Within HSE, Ge4RuP4 (space group P1) is found to have an average volume per atom of 18.0 Å^3/atom. trigonal ordered Zn0.75Cd0.25At2 (space group P-3m1) was studied in HISS+SOC (remark: doubtful: it includes the strain energy of another functional's geometry), where its mixing enthalpy with respect to P-3m1 CdAt2 and P-3m1 ZnAt2 equals 4.274 meV atom⁻¹. Within GGA-PBEsol, monoclinic ordered Rb1.25K0.75S (space group Pm) is found to have a bulk modulus of 17 GPa. Hf3SSe5 (space group P31m) was studied in MS1, where its hole effective mass mh* harmonically averaged over directions equals 0.289 m0. tetragonal Cs2Na2OAt2 (space group I4/mmm) was studied in r²SCAN, where its crystal density equals 4.760 g/cm3, its mean nearest-neighbour (NN) spacing equals 2.923 Å, its lattice parameter a equals 5.284 Å, its lattice constant c equals 18.68 Å and its average nearest-neighbor distance at the 2-coordinate Na site equals 2.642 Å. orthorhombic HfNbC2 (space group Pmmn) was studied in GGA-PBEsol, where its E_form equals -0.83 eV atom⁻¹. orthorhombic TaIr (space group Pnma) was studied in GGA-PBEsol, where its E_form equals -0.55 eV atom⁻¹. orthorhombic In4P2NSb (space group Pmm2) was studied in LDA, where its computed Eg equals 0.00 eV.